First-principles data

compound & symmetry & system & method & result \\
\hline
orthorhombic calcium titanium trioxide & - & arsenic interstitial & r2SCAN, against HSE06's band edges & donor level below the CBM 0.15 eV; energy of the defect's acceptor level (E$_{VBM}$ = 0) 3.78 eV; depth of the deepest CTL from the closest band edge 1.80 eV \\
Ti4C3N & R-3m & - & r2SCAN+rVV10 & calculated band gap 0.00 eV \\